First-principles data

At the r²SCAN level, a S_i center in Hf3Si in P42/n shows a binding energy of one added S atom of 2.22 eV, a volume that one added S atom takes up of 13.0 Å³ and a change of the cell's net moment with one S atom added of 0.00 μB.
At the r²SCAN level, a S_i center in ScHf3N4 in Pm-3m (remark: with one N atom pushed out of its site, with the framework broken) shows a binding energy of one added S atom of -5.66 eV.